| crystal | symmetry | functional | formation energy [eV/atom] |
|---|---|---|---|
| C10H8N2O2S2Sn | P-1 | r²SCAN+rVV10 | -0.06 |
| Mn$_3$O$_5$ | #2 | r²SCAN+U | -1.91 |